Simulation summary

We ran PBE+D3(BJ) on an As atom occupying a Se lattice site (AsSe) in ZrTiS2Se2 (P-3m1, trigonal) (1 in 8) and found that its lattice constant a is 3.524 Å, its lattice constant c is 11.51 Å, its mean distance from the doped site to its 3 nearest neighbours is 2.693 Å and its change in volume per atom is -1.414 %.
We ran GGA-PBEsol on a neutral B interstitial defect (B_i) in TiP-type zirconium monoarsenide (32-atom cell, As-rich) and found that its formation energy is 2.0 eV.